Simulation summary

1. W3Te2Se4 in Cm: the study of doping limits (r2SCAN+rVV10, against HSE06's band edges) Fermi-level limit for hole doping, measured upward from the top of the valence band -1.32 eV, E_CBM − E_pin for n-type doping -0.92 eV
2. hexagonal Y2O2S in P-3m1: r²SCAN m*_e along the lightest axis 0.64 m_0, largest principal value of the conduction-band effective mass tensor 0.87 m_0, electron effective mass for density of states calculations 1.10 m_0, vertical energy gap from the conduction band edge to the next band up 2.36 eV, minimum CB to CB+1 separation ΔE_min around the CBM 2.03 eV, energy of the lowest opposite-spin conduction state above the conduction band minimum 0.00 eV
3. LaCu3S3 in R-3c, interstitial H: the study of a defect (r2SCAN, against HSE06's band edges) energy of formation of the defect with the Fermi energy at the gap centre, in the growth limit that favours it 1.23 eV
4. tetragonal HfSn2O4 in P42/mbc, No. 135: HSE06 calculated lowest direct bandgap 2.58 eV